DFT results

At the r2SCAN+rVV10 level, the band of the O-H stretch of hydrogen-bonded OH bonded to Si (one mode per cell) at the reacting site before the step O-MoCl4* + BEt3 → O-MoEtCl3* + BEt2Cl (earlier: MoCl5 binds at O-H and loses Cl as HCl) on α-cristobalite SiO$_{2}$(101) surface with 4.9 single silanol groups per nm² (1.6 nm² supercell) (remark: such values missed their lab check in r2SCAN+rVV10; rough for a hydrogen-bonded group) shows a Morse-corrected vibrational frequency of 3417 1/cm.
According to r2SCAN on rescaled PBEsol geometries, a free-standing 0.46 nm diameter [110] nanowire of Ni [Fm-3m] (4 atoms per repeat) (remark: this method missed its lab check on elements' work functions) has a work function Φ of 4.32 eV.
According to HSE06 on r2SCAN geometries, an O atom (bonded to 1 In and 2 Ga; 2.85 Å from the defect) (the lower in coupling of 2 such) at an O vacancy holding two H (charge +2; as one H on metal and a hydroxyl; the missing O was bonded to 3 Ga; nearest metals Ga at 2.0 Å, Ga at 2.1 Å, Ga at 2.3 Å, Ga at 2.8 Å and Ga at 3.1 Å) in amorphous In-Ga oxide (In:Ga = 1:2) (remark: such values missed their lab check; a learned potential made the glass) has a ¹⁷O quadrupole coupling constant (C_Q) of 4.98 MHz.
At the PBEsol (partly with r2SCAN force constants) + T-matrix and Boltzmann transport level, Sb on Ga's site in ZnInGaO4 [R3m] (ordered model, charge +2, no free-carrier scattering, 1e20 defects/cm³) (remark: the same calculation in r2SCAN missed its lab check on dopants that give free carriers; the defect's scattering is probably a little low; the real, disordered material conducts heat much less well) shows a c-axis lattice thermal conductivity κ$_{L}$ at 300 K of 15.6 W m⁻¹ K⁻¹.
At the r2SCAN level, Ti on Ir's site at the antiphase boundary on (110) in IrAl [Pm-3m] (with a shift of 1/2[1-11], after sliding sideways from the ideal structure) shows a net atomic charge of Ti from Bader analysis, site nearest the fault plane of 1.00 e, a nearest-neighbour distance of Ti at the site closest to the fault plane of 2.636 Å, a Bader charge of Ti far from the fault of 0.85 e, a shortest interatomic distance to Ti at a site far from the fault of 2.622 Å and a relaxation volume at a bulk-like site far from the fault plane of 3.6 Å³.
At the HSE06 on r2SCAN geometries level, an O atom (bonded to 1 Ga and 2 Zn at 1.83 to 1.97 Å) (the lower in coupling of 2 such) in a-InGaZnO (In:Ga:Zn = 1:3:6) (quenched, defect-free, sample ID 8) (remark: such values missed their lab check; a learned potential made the glass) shows a ¹⁷O quadrupole coupling constant (C_Q) of 4.34 MHz.
At the HSE06 level, an erbium atom occupying a boron lattice site in zinc-blende BP (remark: not converged with the cell's size) shows a FWHM at 300 K of the luminescence from electron capture by a centre of charge +1 of 0.23 eV.
According to HISS, a single O vacancy in the near-interface region of an amorphous SiO$_{2}$/(010)-oriented β-Ga$_{2}$O$_{3}$ structure (3.7 Å into the β-Ga2O3 from interface 1, at a site bonded to 3 Ga, Fermi level at the VBM of β-Ga2O3, against O2 molecules) (remark: one site in one model; not checked against measurements) has a formation energy (q = +2) of -2.67 eV, a formation energy (q = +1) of 1.45 eV and a formation energy (q = 0) of 5.04 eV.
According to rev-vdW-DF2//r2SCAN+rVV10, the etch reaction PbF2(s) + HCOOH(g) → PbF(HCOO)(g) + HF(g) of bulk PbF$_{2}$ crystal [Fm-3m] (remark: only r2SCAN+rVV10 has a lab check's verdict) has an overall energy of reaction per atom etched of 2.06 eV.
According to r2SCAN molecular dynamics, the recoil ejection of HfF5 from the surface of reconstructed bare monoclinic HfO$_{2}$(001) with O then replaced by 2 F at 8.5 per nm² (E$_{kick}$ = 9.425 eV away from the surface along its normal, on HfF$_{5}$ as a whole incl. bridging ligands, single run, 1 Hf-O, 1 Hf-F and 5 F-Hf anchoring bonds, Hf 1.57 Å below the topmost atom, 1.06 nm² cell, 0 K) (remark: may be off, as the trajectory didn't conserve energy well) has an angle of departure from the surface normal as the recoiling HfF$_{4}$ comes clear of 34 degrees, a surface-parallel component of the HfF$_{4}$ translational energy at escape of 0.30 eV, an internal kinetic energy of HfF$_{4}$ at the moment of escape of 0.80 eV, a kinetic energy of the substrate when the HfF$_{4}$ group clears the surface of 1.90 eV and a maximum displacement magnitude among slab atoms when the HfF$_{4}$ has just cleared the surface of 1.29 Å.
According to ωB97X-D3(BJ), gaseous Pd(OH)(Me-amd)⁻ (doublet, anion of: (N,N'-dimethylacetamidinato)(hydroxo)palladium) has a zero-point energy E$_{ZP}$ of 3.856 eV.
According to optB88-vdW//rev-vdW-DF2, Ru(PF$_{3}$) adsorbed on Ru/Si-terminated CsCl-type RuSi(110) precovered with 6.2 P per nm² (0.97 nm² surface supercell) (remark: the same calculation in rev-vdW-DF2 missed its lab check on clean surfaces) has a formation energy relative to Ru(s), HF(g), PH$_{3}$(g) and H$_{2}$(g) of -2.45 eV and a change in adsorbate binding energy from the clean surface (positive = weakened, negative = strengthened) of -1.01 eV.
At the r2SCAN with a full core hole level, an O atom (neighbours Ga at 1.89 Å (which has 4 O), In at 2.13 Å (5 O), In at 2.27 Å (5 O), In at 2.32 Å (5 O)) in a-InGaZnO (In:Ga:Zn = 2:2:1) (pristine structure from quench run 7, 1 eV line broadening, absolute energy scale set by the measured peak of ZnO) (remark: not checked against measurements; a learned potential made the glass) shows an O K-edge absorption cross section at the 1st of 3 peaks of 1.26 Mb, a σ$_{abs}$ at O K-edge peak 2 of 3 of 0.68 Mb and an O K-edge NEXAFS cross section at the 3rd of 3 maxima of 0.67 Mb.
At the HSE06 on r2SCAN geometries level, an O atom (bonded to 3 In and 1 Zn; 3.34 Å from the defect) at interstitial H (charge -1; as a hydroxyl; nearest metals Zn at 2.4 Å, Ga at 2.4 Å, Ga at 2.5 Å, Ga at 2.7 Å and In at 2.9 Å) in a-InGaZnO (In:Ga:Zn = 3:2:1) (remark: such values missed their lab check; a learned potential made the glass; metals trap two of the electrons, and in HSE06 such forms are almost never as stable as charge +1; includes a lasting rearrangement of the glass) shows a ¹⁷O quadrupole coupling constant (C_Q) of 1.85 MHz.
According to PBEsol ΔSCF on r2SCAN+rVV10 geometries, a surface N atom (bonded to 2 H and Si, and to Si of the adsorbate; donating an H bond to N; 0.1 Å below the adsorbate-free surface's top heavy atom) beside intact adsorbed Si2Cl6 on NH$_{2}$- and H-passivated Si(100)-2×1 (one of each per dimer, NH$_{2}$ lining one side of the row and H the other) (adsorbed at a surface density of 0.85 × 10¹⁴ per cm²) (remark: its lab check passed, but had no case like this) has a BE(N 1s) relative to E$_{vac}$ of the surface prior to adsorption (single-line experimental calibration) of 403.70 eV.
According to r2SCAN, substitutional Se on the As site at the Ga-core 30° Shockley partial in AsGa [F$\bar{4}$3m] (Burgers vector 1/6⟨112⟩, line along ⟨110⟩, glide plane (111), core structure: glide set, with its core atoms paired along the line, one defect per 16.0 Å of line) (remark: this method missed its lab check in Si; includes the potential of a charged line, which depends on the cell) has an E$_{b}$ to the dislocation (q = +1, E$_{b}$ > 0 attractive) of 0.35 eV.